Simulation summary

Task: estimate the LDA result for rhombohedral Ir2Nb3Zr3 (space group R32).
Answer: density of electronic states g(E) within roughly 0.2 eV on either side of the Fermi level 0.819 states/eV per atom

Q: What does r2SCAN+SOC give for Sn2GeSi2 (space group R-3m) (+1.6% biaxial strain in the (0001) plane)?
A: The density of electronic states g(E) within roughly 0.2 eV on either side of the Fermi level is 0.074 states/eV per atom, the E(ε) − E(0) is 5.167 meV atom⁻¹ and the mean biaxial stress (tension positive) is 2.008 GPa.

Task: estimate the r2SCAN result for Hf3TiCN3 (space group P4mm).
Answer: density of electronic states g(E) within roughly 0.2 eV on either side of the Fermi level 0.312 states/eV per atom

Task: estimate the r2SCAN result for LuTi2Ga4 (space group I4/mmm) (+1.2% uniaxial strain along [001]).
Answer: density of electronic states g(E) within roughly 0.2 eV on either side of the Fermi level 0.720 states/eV per atom, E(ε) − E(0) 1.135 meV atom⁻¹ and uniaxial stress (+ tensile, − compressive) 1.722 GPa

Task: estimate the PBEsol result for hexagonal ScS (space group P-6m2) (in the ScSe lattice).
Answer: density of electronic states g(E) within roughly 0.2 eV on either side of the Fermi level 1.456 states/eV per atom and avg. Fermi velocity v_F 2.077 10⁵ m/s

Q: What does HSE06 give for rhombohedral GaRuSr2 (space group R3m)?
A: The density of electronic states g(E) within roughly 0.2 eV on either side of the Fermi level is 0.596 states/eV per atom and the avg. Fermi velocity v_F is 5.024 10⁵ m/s.

Q: What does LDA give for tetragonal Ni2LaSi2 (space group I4/mmm)?
A: The density of electronic states g(E) within roughly 0.2 eV on either side of the Fermi level is 0.796 states/eV per atom.

Task: estimate the r2SCAN result for cubic ZnNiLa2 (space group Fm-3m).
Answer: density of electronic states g(E) within roughly 0.2 eV on either side of the Fermi level 0.763 states/eV per atom, avg. Fermi velocity v_F 4.335 10⁵ m/s, direction-averaged Drude plasma frequency 4.886 eV and (ρλ)_avg over directions 11.43 10⁻¹⁶ Ω m²